Calculated properties

Compound, Space group, Functional, E_f [eV atom⁻¹]
GeSi4As, R-3m, r2SCAN+D4, -0.01
Hf6C5H, C2/m, r2SCAN meta-GGA, -1.02
Zr36Au17C18P, P-6m2, r2SCAN meta-GGA, -0.78
rhombohedral YCaO2, "R-3m, no. 166", r2SCAN meta-GGA, -3.09
monoclinic TaOI3, "C2/m, no. 12", r2SCAN+rVV10, -1.26
cubic BiCa2I, "Fd-3m, no. 227", r2SCAN+rVV10, -1.36
Ga8SbBr8Cl7, C2, rev-vdW-DF2, -0.81
monoclinic Hg2Ag3Sc, "C2/m, no. 12", r2SCAN meta-GGA, -0.15